Calculated properties

With RPBE//rev-vdW-DF2, we obtain for CO adsorbed on silicon-terminated RhSi(011) with the MnP structure (lattice axes b < a < c) and a precoverage of 3.8 Cl per nm² (surface cell area 1.58 nm²) (remark: the same calculation in rev-vdW-DF2 missed its lab check on clean surfaces) an adsorption energy E_ads (negative = bound) of -0.85 eV and a change in E_ads with respect to the pristine surface (positive = less strongly bound) of -0.04 eV. With rev-vdW-DF2, we obtain for Si3H8 on Si-precovered (8.9 nm⁻²), Si-terminated Mo3Si(110) (surface cell area 1.35 nm²) (remark: this method missed its lab check on clean surfaces) an adsorption energy E_ads (negative = bound) of -0.59 eV. With r2SCAN+rVV10//rev-vdW-DF2, we obtain for Si3H8 adsorbed on Ni/Si-terminated NiSi(111) precovered with 2.6 PF3 per nm² (1.16 nm² cell) (remark: the same calculation in rev-vdW-DF2 missed its lab check on clean surfaces; an adsorbed state may be short-lived) an adsorption energy E_ads (negative = bound) of -0.56 eV and a change in E_ads with respect to the pristine surface (positive = less strongly bound) of 0.07 eV. Calculations on SiH3Cl(ads) on NbSi2(10-12) (Si-term., 7.8 CH3/nm² preadsorbed) (surface cell area 1.53 nm²) with rev-vdW-DF2 (remark: this method missed its lab check on clean surfaces; the surface itself rearranges; the layer rearranges into a higher form than its reference, and a lower one may exist; may include a further rebuilding of the surface) yield an adsorption energy E_ads (negative = bound) of -0.33 eV.